one F atom replacing one O atom in amorphous In-Ga-Zn oxide (In:Ga:Zn atomic ratio 1:2:1), charge state +1, F⁻ ion bound to one Ga at 1.87 Å and one Zn at 2.04 Å by DFT (r2SCAN) (remark: a learned potential made the glass) -> ω_max of the defect (harmonic, host fixed) 447 cm⁻¹, q_Bader of that F -0.78 e
a-In-Ga-Zn-O (In:Ga:Zn = 1:3:6) containing an F_i defect, charge state -1, F⁻ ion bound to one Ga at 1.99 Å and one Zn at 2.18 Å by DFT (r2SCAN) (remark: a learned potential made the glass) -> ω_max of the defect (harmonic, host fixed) 377 cm⁻¹, q_Bader of that F -0.82 e
F_O defect in a-In-Ga-O (In/Ga = 1/5), charge -1, as a fluoride ion, with two electrons trapped near it, with F bonded to Ga at 1.89 Å, Ga at 1.91 Å by DFT (r2SCAN) (remark: a learned potential made the glass) -> ω_max of the defect (harmonic, host fixed) 516 cm⁻¹, q_Bader of that F -0.80 e
one Cl atom replacing one O atom in amorphous In-Ga-Zn oxide (In:Ga:Zn atomic ratio 1:3:2), charge +1, as a chloride ion, with Cl bonded to Ga at 2.22 Å, Zn at 2.39 Å by DFT (r2SCAN) (remark: a learned potential made the glass) -> ω_max of the defect (harmonic, host fixed) 319 cm⁻¹, q_Bader of that Cl -0.63 e
H2O/2OH defect from one additional water molecule in a-InGaZnO4 (270 K/ps quench), charge 0, as two hydroxyls, with O bonded to Ga at 2.04 Å, In at 2.15 Å, In at 2.27 Å, and O bonded to Zn at 2.00 Å, In at 2.22 Å, In at 2.35 Å by DFT (r2SCAN) (remark: a learned potential made the glass) -> ω_max of the defect (harmonic, host fixed) 2870 cm⁻¹, mean Bader charge on those oxygen atoms -1.30 e
interstitial Cl in amorphous In-Zn-O with an In/Zn atomic ratio of 1/3, charge -1, as a chloride ion, with Cl bonded to Zn at 2.49 Å, In at 2.83 Å by DFT (r2SCAN) (remark: a learned potential made the glass) -> ω_max of the defect (harmonic, host fixed) 208 cm⁻¹, q_Bader of that Cl -0.71 e
O-site Cl dopant in a-In2O3, charge +1, as a chloride ion, with Cl bonded to In at 2.49 Å, In at 2.58 Å, In at 2.66 Å by DFT (r2SCAN) (remark: a learned potential made the glass; a lower form of another sort isn't counted) -> ω_max of the defect (harmonic, host fixed) 299 cm⁻¹, q_Bader of that Cl -0.67 e
Cl_O defect in a-In-Ga-O (In/Ga = 3/1), charge -1, as a chloride ion, with two electrons trapped near it, with Cl bonded to Ga at 2.31 Å, In at 2.51 Å by DFT (r2SCAN) (remark: a learned potential made the glass; in a larger cell the conduction band may take its electrons; the ion has left its site, so it's more like an interstitial near a neutral vacancy) -> ω_max of the defect (harmonic, host fixed) 298 cm⁻¹, q_Bader of that Cl -0.65 e
one Cl atom replacing one O atom in amorphous In-Ga-Zn oxide (In:Ga:Zn atomic ratio 2:2:1), charge +1, as a chloride ion, with Cl bonded to In at 2.71 Å, In at 2.77 Å, In at 2.86 Å by DFT (r2SCAN) (remark: a learned potential made the glass) -> ω_max of the defect (harmonic, host fixed) 205 cm⁻¹, q_Bader of that Cl -0.70 e
F on O's site in amorphous In-Zn oxide (In:Zn = 2:1), charge -1, as a fluoride ion, with two electrons trapped near it, with F bonded to Zn at 2.05 Å, In at 2.09 Å by DFT (r2SCAN) (remark: a learned potential made the glass; in a larger cell the conduction band may take its electrons) -> ω_max of the defect (harmonic, host fixed) 405 cm⁻¹, q_Bader of that F -0.80 e
Cl_O defect in a-In-Ga-O (In/Ga = 1/1), charge +1, as a chloride ion, with Cl bonded to Ga at 2.25 Å, In at 2.61 Å by DFT (r2SCAN) (remark: a learned potential made the glass) -> ω_max of the defect (harmonic, host fixed) 319 cm⁻¹, q_Bader of that Cl -0.65 e
F on O's site in amorphous In-Ga-Zn oxide (In:Ga:Zn = 2:1:2), charge -1, as a fluoride ion, with two electrons trapped near it, with F bonded to Zn at 2.17 Å, In at 2.23 Å, In at 2.37 Å by DFT (r2SCAN) (remark: a learned potential made the glass; in a larger cell the conduction band may take its electrons) -> ω_max of the defect (harmonic, host fixed) 293 cm⁻¹, q_Bader of that F -0.80 e
interstitial O in amorphous Ga-Zn-O with an Ga/Zn atomic ratio of 2/1, charge -2, as an oxide ion, with O bonded to Ga at 1.88 Å, Zn at 1.95 Å, Ga at 2.07 Å, Zn at 2.17 Å by DFT (r2SCAN) (remark: a learned potential made the glass) -> ω_max of the defect (harmonic, host fixed) 614 cm⁻¹, q_Bader of that O -1.32 e
one F atom replacing one O atom in amorphous In-Ga-Zn oxide (In:Ga:Zn atomic ratio 2:3:1), charge -1, as a fluoride ion, with two electrons trapped near it, with F bonded to In at 2.22 Å, In at 2.25 Å by DFT (r2SCAN) (remark: a learned potential made the glass; the ion has left its site, so it's more like an interstitial near a neutral vacancy) -> ω_max of the defect (harmonic, host fixed) 309 cm⁻¹, q_Bader of that F -0.81 e
interstitial F in amorphous In-Ga-O with an In/Ga atomic ratio of 1/2, q = -1, Ga–F–Ga bridging fluoride, bond lengths 1.91 and 2.29 Å by DFT (r2SCAN) (remark: a learned potential made the glass) -> ω_max of the defect (harmonic, host fixed) 385 cm⁻¹, q_Bader of that F -0.80 e
one F atom replacing one O atom in amorphous In-Ga-Zn oxide (In:Ga:Zn atomic ratio 3:1:2), charge +1, as a fluoride ion, with F bonded to Zn at 2.09 Å, Zn at 2.13 Å, In at 2.16 Å by DFT (r2SCAN) (remark: a learned potential made the glass) -> ω_max of the defect (harmonic, host fixed) 359 cm⁻¹, q_Bader of that F -0.79 e
interstitial O in amorphous Ga-Zn-O with an Ga/Zn atomic ratio of 1/2, charge -2, as an oxide ion, with O bonded to Ga at 1.83 Å, Zn at 1.93 Å, Zn at 1.94 Å by DFT (r2SCAN) (remark: a learned potential made the glass) -> ω_max of the defect (harmonic, host fixed) 654 cm⁻¹, q_Bader of that O -1.32 e
one F atom replacing one O atom in amorphous In-Ga-Zn oxide (In:Ga:Zn atomic ratio 1:1:4), charge +1, as a fluoride ion, with F bonded to Ga at 1.88 Å, Ga at 2.00 Å, Zn at 2.49 Å by DFT (r2SCAN) (remark: a learned potential made the glass) -> ω_max of the defect (harmonic, host fixed) 463 cm⁻¹, q_Bader of that F -0.79 e
interstitial Cl in amorphous In-Ga-Zn oxide (In:Ga:Zn = 5:1:6), charge -1, as a chloride ion, with Cl bonded to Zn at 2.32 Å, Zn at 2.38 Å, In at 2.97 Å by DFT (r2SCAN) (remark: a learned potential made the glass) -> ω_max of the defect (harmonic, host fixed) 284 cm⁻¹, q_Bader of that Cl -0.68 e
a-In-Ga-Zn-O (In:Ga:Zn = 3:2:1) containing an F_i defect, charge -1, as a fluoride ion, with F bonded to In at 2.14 Å, In at 2.26 Å, Ga at 2.31 Å by DFT (r2SCAN) (remark: a learned potential made the glass) -> ω_max of the defect (harmonic, host fixed) 384 cm⁻¹, q_Bader of that F -0.80 e
F_O defect in a-In-Ga-O (In/Ga = 2/1), charge -1, as a fluoride ion, with two electrons trapped near it, with F bonded to Ga at 1.84 Å, In at 2.26 Å by DFT (r2SCAN) (remark: a learned potential made the glass; in a larger cell the conduction band may take its electrons) -> ω_max of the defect (harmonic, host fixed) 502 cm⁻¹, q_Bader of that F -0.81 e
a-In-Ga-Zn-O (In:Ga:Zn = 5:1:3) containing an Cl_i defect, charge -1, as a chloride ion, with Cl bonded to In at 2.38 Å, Zn at 2.50 Å, Ga at 2.67 Å by DFT (r2SCAN) (remark: a learned potential made the glass) -> ω_max of the defect (harmonic, host fixed) 356 cm⁻¹, q_Bader of that Cl -0.66 e
F_O defect in a-Ga-Zn-O (Ga/Zn = 1/5), charge -1, as a fluoride ion, with two electrons trapped near it, with F bonded to Zn at 2.12 Å, Zn at 2.13 Å, Zn at 2.37 Å, Zn at 2.39 Å by DFT (r2SCAN) (remark: a learned potential made the glass; the ion has left its site, so it's more like an interstitial near a neutral vacancy) -> ω_max of the defect (harmonic, host fixed) 288 cm⁻¹, q_Bader of that F -0.82 e
a-Ga2O3:F_i, q = -1, Ga–F–Ga bridging fluoride, bond lengths 1.95 and 1.98 Å by DFT (r2SCAN) (remark: a learned potential made the glass) -> ω_max of the defect (harmonic, host fixed) 457 cm⁻¹, q_Bader of that F -0.78 e